DFT results

At the r2SCAN level, the (312) surface of V6NiSi (space group Pm-3) shows a surface formation energy of 2.70 J/m2.
At the r2SCAN+rVV10 level, the (012) surface of Y2Te2S (space group Fddd) shows a surface formation energy of 0.68 J/m2.
According to r2SCAN, the (312) surface of BaCd11 (space group I4_1/amd) has a surface formation energy of 0.72 J/m2.
According to r2SCAN, the (10-11) surface of Zr4GaN2 (space group P6_3/mmc) has a surface formation energy of 1.81 J/m2.
At the r2SCAN level, the (10-1) surface of KHg (space group P-1) shows a surface formation energy of 0.23 J/m2.
According to r2SCAN, the (221) surface of Sc2MgGe2 (space group P4/mbm) has a surface formation energy of 1.33 J/m2.
At the r2SCAN level, the (100) surface of MgZnSi2As4 (space group I-4) shows a surface formation energy of 0.86 J/m2.
According to r2SCAN, the (102) surface of Ca5Au4 (space group P2_1/c) has a surface formation energy of 0.69 J/m2.
At the r2SCAN level, the (1-12) surface of Sr4Hf3SnO12 (space group P-1) shows a surface formation energy of 1.43 J/m2.
At the r2SCAN level, the (20-21) surface of SmPtCd (space group P-62m) shows a surface formation energy of 1.11 J/m2.
According to r2SCAN, the (123) surface of Cu2AlBO4 (space group I-4) (remark: may be polar) has a surface formation energy of 0.97 J/m2.
At the r2SCAN level, the (211) surface of LuCoB4 (space group Pbam) (non-spin-polarized) shows a surface formation energy of 2.29 J/m2.
According to r2SCAN, the (101) surface of LaGaTe2 (space group P2_1/m) has a surface formation energy of 0.42 J/m2.
According to r2SCAN, the (120) surface of ordered Ta0.5Nb0.5VNi (space group Amm2) (non-spin-polarized) has a surface formation energy of 2.86 J/m2.
At the r2SCAN+rVV10 level, the (001) surface of BiIn2S4 (space group Imma) shows a surface formation energy of 0.28 J/m2.
At the r2SCAN level, the (012) surface of Ti3H2 (space group Immm) shows a surface formation energy of 1.83 J/m2.